Calculations on the gas-phase dissociation MoCl4(OEt) → MoCl4 + OEt with B2GP-PLYP-D3(BJ)//ωB97X-D3(BJ) (remark: not checked against measurements; a structure keeps a stray imaginary mode) yield an energy required to break the bond at T = 0 K of 2.56 eV.

With ωB97M-V/C-PCM//B3LYP-D4, we obtain for the aqueous cleavage of the Si-O bond of SiF-O at a corner of the cube Si8O12, whose other corners bear H (a cluster model of SiO2) by water (neat H₂O, associative path, 3 added explicit H₂O) (remark: this method missed its lab check; in ωB97M-V/SMD it lies below a neighboring minimum, so is no barrier from that side) a ΔG of TS2 vs. separated reactants (H transfer, 25 °C) of 34.8 kJ/mol.

With r2SCAN+SOC + Boltzmann transport with a constant mean free path, we obtain for TaCoSi [Pnma, orthorhombic] (r²SCAN meta-GGA geometry, axes labelled c, a, b from longest to shortest) (remark: not checked against measurements) a transverse orbital magnetoresistance ratio averaged over three axes for field times mean free path of 100 T nm of 2.5 %, a transverse orbital magnetoresistance ratio averaged over three axes for field times mean free path of 1000 T nm of 82 %, an orbital Δρ/ρ (B ∥ I, three-axis average, Bℓ = 100 T nm) of 0.81 % and an orbital Δρ/ρ (B ∥ I, three-axis average, Bℓ = 1000 T nm) of 16 %.

With HSE06 on r2SCAN geometries, we obtain for an In atom (neighbours O at 2.12, 2.13, 2.13, 2.16, 2.28 and 2.35 Å; nearest metal Zn at 2.95 Å; 5.66 Å from the defect) at an O vacancy holding one H (charge 0; as H on metal; the missing O was bonded to 1 Ga and 2 Zn; nearest metals Ga at 1.7 Å, Zn at 2.1 Å, In at 2.6 Å, Zn at 3.0 Å and Zn at 3.4 Å) in amorphous form of InGaZnO$_4$ (remark: a learned potential made the glass; this form is never the stable one in HSE06) a site-projected s spin magnetisation (PAW sphere) of 0.002 electrons, a p-orbital spin population in the atom's PAW sphere of 0.000 electrons and an atomic d spin population ρ$_d$ within the PAW radius of 0.000 electrons.